Calculated properties

3C-SiC (F-43m), Mn on Si's site, 3C polytype, charge 0, spin 3/2, about Cs symmetry, nucleus: Si with 4 C at 1.88 to 1.89 Å, 3.09 Å from the atom with the most spin, mean of 2 alike, the higher in isotropic coupling's size of 2 such by HSE (remark: the isotropic part lacks core polarization) -> isotropic ²⁹Si hyperfine parameter A<sub>iso</sub> -11.9 MHz, ²⁹Si anisotropic hyperfine parameter b (with A∥ = a + 2b) -0.82 MHz